{"formula": "zinc polonide", "sg": "F-43m, no. 216", "case": "mobile electrons", "xc": "HSE06 + spin-orbit coupling", "absolute Seebeck coefficient S(T = 600 K) at doping level N = 1e+18 cm⁻³ [μV/K]": -76, "absolute Seebeck coefficient S(T = 600 K) at doping level N = 1e+19 cm⁻³ [μV/K]": -71}
{"formula": "VPt8", "sg": "I4/mmm", "case": "at 300 K", "xc": "r²SCAN", "remark": "metallic, and in good metals electrons carry most of the heat; the lattice part leaves out scattering by electrons, so may be too high", "lattice thermal conductivity [W m⁻¹ K⁻¹]": 4.2, "isotopically pure κph [W m⁻¹ K⁻¹]": 4.2, "lattice thermal conductivity at a grain size of 100 nm [W m⁻¹ K⁻¹]": 3.3, "lattice heat diffusivity [mm²/s]": 1.6, "constant-volume heat capacity [MJ/(m³ K)]": 2.67, "anharmonic phonon line width in % of frequency (heat-capacity-weighted average)": 1.6}
{"formula": "RbGdW2O8", "sg": "C2/c", "case": "at 600 K", "xc": "r²SCAN", "lattice thermal conductivity [W m⁻¹ K⁻¹]": 1.7, "isotopically pure κph [W m⁻¹ K⁻¹]": 1.7, "lattice thermal conductivity at a grain size of 100 nm [W m⁻¹ K⁻¹]": 1.5, "lattice heat diffusivity [mm²/s]": 0.60, "constant-volume heat capacity [MJ/(m³ K)]": 2.79, "anharmonic phonon line width in % of frequency (heat-capacity-weighted average)": 3.7}
{"formula": "Sr4RhZn3", "sg": "Pmm2", "xc": "r²SCAN", "plasma frequency along the a axis [eV]": 4.2, "plasma frequency along the b axis [eV]": 3.0, "c-axis plasma frequency [eV]": 1.9}
{"formula": "PtIn6Ge2O9", "sg": "Fm-3m", "xc": "r²SCAN", "orientation-averaged linear expansion coefficient α(300 K) [ppm/K]": 9.5, "mean αL (300–1000 K) [ppm/K]": 10.6, "fully quasi-harmonic thermal expansion coefficient at 300 K [ppm/K]": 10.0, "thermodynamic Gruneisen parameter (300 K)": 1.65, "rate of pressure rise with temperature at constant volume at 300 K [MPa/K]": 3.9, "zero-point lattice expansion ΔV/V [% of volume]": 0.62}
{"formula": "monoclinic zirconium dioxide", "xc": "r²SCAN", "high-frequency dielectric constant": 4.86, "ε0 − ε∞": 15.2, "refractive index": 2.20, "optical birefringence": 0.095, "normal-incidence reflectance below the band gap": 0.141, "electronic polarizability αe [Å³ per formula unit]": 4.76, "measured": "refractive index 2.2 (baddeleyite, at 589 nm), size of the birefringence 0.07 (baddeleyite, single crystal, at 589 nm); ZrO2 (phase not stated): electronic permittivity 4.8 (from refractive index squared)"}
{"formula": "Sc5Bi4Te", "sg": "I4/m, no. 87", "xc": "PBEsol + spin-orbit coupling", "intrinsic resistivity at 300 K [μΩ·cm]": 27.0}
{"formula": "CaCu4P2", "sg": "P42/mnm", "xc": "r²SCAN", "plasma frequency [eV]": 3.1, "rms Fermi velocity √⟨v_F²⟩ [×10⁶ m/s]": 0.56, "spin-summed Fermi-level DOS [per eV per atom]": 0.17, "Eliashberg coupling constant λ": 0.13, "λtr": 0.15, "phonon energy at 50% of the integrated transport EPC strength λtr [meV]": 19}